{"compound": "reaction Ru(Cp)* + H* → Ru* + CpH* on Ru(10-15)", "method": "rev-vdW-DF2", "remark": "this method puts whole depositions too far uphill", "reaction energy (each species adsorbed separately) [eV]": 0.80}